Within r2SCAN, the (1 0 2) face of O2PbZr2 in I4/mmm is found to have a surface formation energy of 1.0 J/m^2.